DFT-HSE06 gives La on Hf's site next to Zr on Hf's site in monoclinic HfO2 in P21/c (charge +2, spin 3/2, about C1 symmetry, nucleus: Hf with 7 O at 2.00 to 2.30 Å, 7.45 Å from the atom with the most spin) (remark: the isotropic part lacks core polarization) a smallest-magnitude principal value of the ¹⁷⁷Hf hyperfine tensor of -7.12 MHz, a principal component of A(¹⁷⁷Hf) with the second-largest magnitude of -7.97 MHz and a ¹⁷⁷Hf HFC principal value Aii (greatest in magnitude) of -8.72 MHz.